Computed values

Formula, Case, Theory, Remark, Result
amorphous Ga-Zn oxide (Ga:Zn = 2:1), "O atom (bonded to 2 Ga and 1 Zn at 1.80 to 2.17 Å), defect-free, quenched sample 5", DFT (r2SCAN), such values missed their lab check; a learned potential made the glass, nuclear quadrupole coupling constant C_Q of ¹⁷O 4.01 MHz; electric field gradient asymmetry parameter 0.42
amorphous In-Ga oxide (In:Ga = 1:5), "O atom (bonded to 1 In and 3 Ga; 3.65 Å from the defect) at interstitial H (charge -1; as a hydroxyl; nearest metals Ga at 2.6 Å, In at 2.7 Å, Ga at 2.8 Å, Ga at 2.9 Å and Ga at 3.2 Å)", LAK on r²SCAN geometries, "such values missed their lab check; a learned potential made the glass; metals trap two of the electrons, and in HSE06 such forms are almost never as stable as charge +1; includes a lasting rearrangement of the glass", nuclear quadrupole coupling constant C_Q of ¹⁷O 0.80 MHz
amorphous In-Zn-O with In:Zn = 5:1, "O atom (bonded to 3 In and 1 Zn; 3.14 Å from the defect) at an O vacancy (charge 0; the missing O was bonded to 3 In; nearest metals In at 1.7 Å, In at 1.8 Å, In at 2.1 Å, In at 3.5 Å and In at 3.8 Å)", LAK on r²SCAN geometries, such values missed their lab check; a learned potential made the glass; it may ionize in a larger cell, nuclear quadrupole coupling constant C_Q of ¹⁷O 1.46 MHz
amorphous In-Ga-Zn oxide (In:Ga:Zn = 2:3:1), "O atom (bonded to 1 Ga and 2 Zn; 1.84 Å from the defect) at interstitial H (charge -1; as a hydroxyl; nearest metals Ga at 2.3 Å, In at 2.8 Å, In at 2.8 Å, In at 2.9 Å and Ga at 2.9 Å)", DFT (r2SCAN), "such values missed their lab check; a learned potential made the glass; metals trap two of the electrons, and in HSE06 such forms are almost never as stable as charge +1; includes a lasting rearrangement of the glass", nuclear quadrupole coupling constant C_Q of ¹⁷O 4.95 MHz; electric field gradient asymmetry parameter 0.66